CaH4ZnO4, 2D form, +1% in-plane biaxial strain
functional: DFT-PBE
E_strain: 0.527 meV per atom
avg. in-plane σ_2D (tension > 0): 0.667 N/m

ordered Mg0.5Zn0.5O [R-3m, #166], biaxially strained by -2% in the (0001) plane
functional: DFT-PBE
strain perpendicular to the (0001) plane: 1.159 %

ZrS2 (zirconium disulfide), 2D form
functional: DFT-HSE06
E_vac − E_VBM: 7.0 eV

Na2SrSnO4 [P-6m2], -0.8% uniaxial strain along [0001]
functional: DFT-PBE
conduction-band effective mass: 0.44 m₀

4H-ZnS [P63mc], +1.6% biaxial strain in the (0001) plane, other dimensions held
functional: DFT-PBE
computed VBM–CBM gap: 1.9 eV
experiment: unstrained ZnS (4H, P63mc): band gap = 3.85 eV

lutetium iron oxide (LuFe2O4) [C2/m, #12], biaxially strained by +2% in the (001) plane, cell otherwise fixed
functional: MACE-MPA-0 (machine-learned potential)
E_strain: 2.863 meV per atom
average in-plane stress (tensile positive): 5.395 GPa

Li2ZrTeO6 [R3, #146], biaxially strained by +1.6% in the (0001) plane
functional: r2SCAN+D3(BJ)-ATM+SOC
remark: doubtful
m_h* (harmonic average over directions): 2.248 m₀

ordered Ga0.375Al0.625As [P3m1, #156], biaxially strained by +2.4% in the (11-20) plane
functional: PET-MAD-S 1.6 (machine-learned potential)
E_strain: 11.57 meV per atom
average in-plane stress (tensile positive): 3.304 GPa

titanium manganese oxide (TiMn3O6) [R3, #146]
functional: DFT-PBEsol
remark: doubtful
conduction-band effective mass: 2.05 m₀

rubidium lanthanum sulfide (RbLaS2) [R-3m, #166]
functional: DFT-PBEsol
lowest ω_opt(Γ) (< 0 if imaginary): 68.49 cm-1
mean high-frequency relative permittivity: 4.822
long-wavelength index of refraction (isotropic average): 2.196
linear birefringence (e-ray index minus o-ray index): -0.275

lead strontium hafnium oxide (PbSrHf2O6) [Fm-3m, #225]
functional: SevenNet-l3i5+D3(BJ) (machine-learned potential)
remark: without LO-TO splitting
highest phonon wavenumber at q = 0 (without LO–TO splitting): 841 cm-1

BaSrTi2Se6 [P4/mmm]
functional: DFT-PBE
volume per atom: 26 Å3/atom

NiGeS2 [P-3m1, #164]
functional: MACE-MPA-0 (machine-learned potential)
remark: without LO-TO splitting
highest phonon wavenumber at q = 0 (without LO–TO splitting): 242 cm-1

Sn2CGe [P63mc, #186], biaxially strained by -1% in the (0001) plane
functional: DFT-r2SCAN
N(E) within ~0.2 eV of E_F: 0.198 states/eV per atom

WRe3S4Te4 [R3m, #160]
functional: DFT (LDA)
remark: doubtful
N(E) within ~0.4 eV of E_F: 0.243 states/eV per atom

ordered Hf0.5Zr0.5O2 [P-4m2, #115], biaxially strained by +0.8% in the (110) plane
functional: DFT-PBE
E_strain: 1.501 meV per atom
average in-plane stress (tensile positive): 2.819 GPa